DFT results

[r2SCAN+U shifted to the HSE06 gap] Na2CrH2F8 [C2/m, No. 12]: lowest photon energy with direct absorption coefficient α_dir ≥ 1 μm⁻¹ = 5.04 eV, computed blueshift of the absorption onset from the bandgap = 1.64 eV, lowest photon energy with direct absorption coefficient α_dir ≥ 10 μm⁻¹ = 5.17 eV, direct contribution to the absorption coefficient at 589 nm = 0.00 per μm, theoretical maximum power conversion efficiency of a 0.5 μm thick solar cell from direct absorption = 0.4 %
[r2SCAN+rVV10 shifted to the HSE06 gap] C18H6S3 [P21, No. 4]: lowest photon energy with direct absorption coefficient α_dir ≥ 1 μm⁻¹ = 3.26 eV, computed blueshift of the absorption onset from the bandgap = 0.01 eV, lowest photon energy with direct absorption coefficient α_dir ≥ 10 μm⁻¹ = 3.42 eV, direct contribution to the absorption coefficient at 589 nm = 0.00 per μm, theoretical maximum power conversion efficiency of a 0.5 μm thick solar cell from direct absorption = 2.5 %